Calculations on EuLaPt2Zn2 (P-3m1) with r²SCAN yield an enthalpy of formation of -0.91 eV per atom.
Calculations on HfSnSe2Te2 (P-3m1) with OFR2 (remark: doubtful: it includes the strain energy of another functional's geometry) yield an enthalpy of formation of -0.66 eV per atom.
With GGA-PBEsol, we obtain for low quartz (SiO2) an enthalpy of formation of -2.85 eV per atom. Measurements on it find a formation enthalpy of -209.9 kcal/mol (quartz, 298 K).
Calculations on KLiPdCl6 (P312) with GGA-PBEsol yield an enthalpy of formation of -1.14 eV per atom.
With LDA, we obtain for Ag3RbTe2 (P-3m1) an enthalpy of formation of -0.24 eV per atom.
Calculations on Al2Cu2NiRhHf2 (P-4m2) with r²SCAN yield an enthalpy of formation of -0.59 eV per atom.
With r2SCAN+rVV10, we obtain for chalcopyrite InAgTe2 (remark: doubtful: it includes the strain energy of another functional's geometry) an enthalpy of formation of -0.33 eV per atom. When it is measured, the formation enthalpy is -123 kJ/mol.
Calculations on CdHg2SeTe2 (I-4m2) with HSE yield an enthalpy of formation of -0.39 eV per atom.
With r2SCAN+SOC, we obtain for CuMgSr2 (P4mm) an enthalpy of formation of 0.07 eV per atom.
Calculations on Pd5AgV2 (I4/mmm) with LDA (remark: not the ground state; doubtful: it includes the strain energy of another functional's geometry) yield an enthalpy of formation of -0.09 eV per atom.
Calculations on Ba2SrCa7Mg2 (I4mm) with HSE yield an enthalpy of formation of 0.00 eV per atom.
With GGA-PBEsol, we obtain for LaAsO3 (R3m) an enthalpy of formation of -2.42 eV per atom.